Sc17Ru9Hg9 (Cm, no. 8); MS2; net magnetic moment μ: 0.0 Bohr magnetons per atom
NbSe7F48 (R-3); r²SCAN (remark: the magnetic order is undecided); net magnetic moment μ: 0.0 Bohr magnetons per atom
TiPdGe (Pnma, no. 62); OFR2; net magnetic moment μ: 0.0 Bohr magnetons per atom
Sr2FeAlO6 (P4/mmm); r²SCAN; net magnetic moment μ: 0.4 Bohr magnetons per atom
Sr15Cu8InIr8O48 (P1, no. 1); r2SCAN+U (remark: the magnetic order is undecided); net magnetic moment μ: 0.0 Bohr magnetons per atom
Hf5ZnSb3 (P63/mcm); r²SCAN; net magnetic moment μ: 0.0 Bohr magnetons per atom
Ca3Al2Ge3O12 garnet; r²SCAN; net magnetic moment μ: 0.0 Bohr magnetons per atom
2H-CuGaO2 (P6_3/mmc, no. 194); r²SCAN; net magnetic moment μ: 0.0 Bohr magnetons per atom
LiTmTe2 (P-3m1, no. 164); r2SCAN+rVV10 (remark: 4f moments left out); net magnetic moment μ: 0.0 Bohr magnetons per atom
Ag3Cd2F7 (Cmc2_1, no. 36); r2SCAN+rVV10; net magnetic moment μ: 0.0 Bohr magnetons per atom
ZnZrNb2O8 (C2/c); r2SCAN+rVV10; net magnetic moment μ: 0.0 Bohr magnetons per atom
SnHPO3 (Cc); r²SCAN; net magnetic moment μ: 0.0 Bohr magnetons per atom
YCuTe2 (P2/m, no. 10); r2SCAN+rVV10; net magnetic moment μ: 0.0 Bohr magnetons per atom
Y8ReSi7O28 (P1, no. 1); r²SCAN (remark: the magnetic order is undecided); net magnetic moment μ: 0.0 Bohr magnetons per atom
Y3BiTe2 (Immm, no. 71); r2SCAN+rVV10; net magnetic moment μ: 0.0 Bohr magnetons per atom
alpha-MnMoO4; r²SCAN; net magnetic moment μ: 0.0 Bohr magnetons per atom
InTe2 (Pnnm, no. 58); r2SCAN+rVV10; net magnetic moment μ: 0.0 Bohr magnetons per atom
MgCu2Ge2 (I4/mmm, no. 139); r²SCAN; net magnetic moment μ: 0.0 Bohr magnetons per atom
Cd8Zn8OSe7S8 (P1, no. 1); r²SCAN; net magnetic moment μ: 0.0 Bohr magnetons per atom
Be2SnGeAs4 (I-4); r²SCAN; net magnetic moment μ: 0.0 Bohr magnetons per atom
CdPd3O4 (Pm-3n); r²SCAN; net magnetic moment μ: 0.0 Bohr magnetons per atom
γ-Bi2WO6; r²SCAN; net magnetic moment μ: 0.0 Bohr magnetons per atom
ordered GaSb0.5P0.5 (P-4m2, no. 115); HSE06; net magnetic moment μ: 0.0 Bohr magnetons per atom
RhSb7Te16F48 (P1); r2SCAN+rVV10; net magnetic moment μ: 0.0 Bohr magnetons per atom
Ti6CN (P-31c, no. 163); r²SCAN; net magnetic moment μ: 0.0 Bohr magnetons per atom
Ni2O3 (R-3, no. 148); r²SCAN; net magnetic moment μ: 0.0 Bohr magnetons per atom
Mg8Hg7SnO16 (C2/m, no. 12); B3LYP; net magnetic moment μ: 0.0 Bohr magnetons per atom
Pd3Cu13 (Amm2); r²SCAN; net magnetic moment μ: 0.0 Bohr magnetons per atom
Ba5Ge2N6 (P2_12_12_1, no. 19); r²SCAN; net magnetic moment μ: 0.0 Bohr magnetons per atom
Na2Mn2Si2O7 (P2_1/c, no. 14); r2SCAN+U; net magnetic moment μ: 0.0 Bohr magnetons per atom
NiGa31Sb24As8 (Cm, no. 8); r2SCAN+rVV10 (remark: the magnetic order is undecided); net magnetic moment μ: 0.0 Bohr magnetons per atom
ordered CdTe0.2S0.8 (I-4, no. 82); r²SCAN; net magnetic moment μ: 0.0 Bohr magnetons per atom